r2SCAN+rVV10 gives MgMnIn4Se8 in No. 160 (remark: without LO-TO splitting) a highest Γ-point phonon frequency of 283 cm-1.